First-principles data

- Ti3CuZn2 in P4/mmm: PET-OMat-S (machine-learned potential) average volume per atom 15 Å³ per atom
- MoGe in P213: r2SCAN meta-GGA average volume per atom 15 Å³ per atom
- Au2HgSiSTe2Se in Cm, monoclinic: PET-OMat-S (machine-learned potential) average volume per atom 29 Å³ per atom
- Ba2NiN2 in I4/mmm: DFT (PBEsol) average volume per atom 21 Å³ per atom
- Cd3Zn2S3Se2 in Imm2, orthorhombic: r2SCAN meta-GGA average volume per atom 24 Å³ per atom
- Zr3SnSi in Cmmm, orthorhombic: DFT (PBEsol) average volume per atom 20 Å³ per atom
- Y9Zn2Ga in Cmmm, orthorhombic: HSE06 hybrid DFT average volume per atom 29 Å³ per atom
- Sn3GeP4 in C2/m: rev-vdW-DF2 average volume per atom 26 Å³ per atom
- Zr5Te3S in Cm, monoclinic: PET-OMat-S (machine-learned potential) average volume per atom 24 Å³ per atom
- Mn6Fe3CoNi2 in Cm, monoclinic: MACE-MPA-0 (machine-learned potential) average volume per atom 11 Å³ per atom
- MgCdTeS in Cm: MACE-MPA-0+D3(BJ) (machine-learned potential) average volume per atom 29 Å³ per atom
- Ga2PSb in Pmn21, orthorhombic: vdW-DF2 average volume per atom 27 Å³ per atom
- Ti3WCo2 in P4/mmm: r2SCAN+rVV10 average volume per atom 14 Å³ per atom
- SrGeV2O8 in C2/m, monoclinic: DFT (PBEsol) average volume per atom 14 Å³ per atom
- NbWTe4 in Cm: rev-vdW-DF2 average volume per atom 26 Å³ per atom
- xenotime-type scandium arsenate: DFT-LDA average volume per atom 11 Å³ per atom